DFT results

[PBE] ordered ZnSe0.8Te0.2 (space group #119), (100)-oriented surface, 8.3 Å thin film: electron affinity (EA) = 3.84 eV
[r²SCAN] scandium indium nitride Sc2InN3 (space group #164), (10-10)-oriented surface, 8.4 Å thin film: electron affinity (EA) = 3.32 eV
[PBE] cesium thallium iodide CsTlI2 (space group #164), (10-10)-oriented surface, 4.5 Å thin film: electron affinity (EA) = 2.63 eV
[rev-vdW-DF2] ordered WS1.5Se0.5 (space group #8), freestanding sheet, 2-layer-thick film: electron affinity (EA) = 3.73 eV
[PBEsol] Mo4SeS5Te2, freestanding sheet (remark: doubtful): electron affinity (EA) = 3.95 eV
[HSE06] rock-salt ScN (space group Fm-3m), (001) surface, 9.0 Å film: electron affinity (EA) = 3.01 eV
[r²SCAN] indium gallium aluminum phosphide In2GaAlP4 (space group #8), (010)-oriented surface, 4.0 Å thin film: electron affinity (EA) = 3.58 eV
[HSE06] ordered HgS0.5Se0.5 (space group #186), (10-10)-oriented surface, 3.8 Å thin film: electron affinity (EA) = 4.60 eV